First-principles data

Crystal	Theory	Remark	Log10 of the forward rate constant in s⁻¹ (200 °C)	Log10 of the forward rate constant in s⁻¹ (300 °C)	Log10 of the forward rate constant in s⁻¹ (400 °C)	Log10 of the backward rate constant in s⁻¹ (300 °C, per site at unit coverages)
splitting of CH3NCH* into CH3* + HCN* on the mixed silicon/titanium-terminated Ti5Si3(0001) surface	harmonic transition-state theory on RPBE//rev-vdW-DF2	its magnetic state may differ from rev-vdW-DF2's; the program warned about an electronic state	3.2	5.2	6.5	-9.8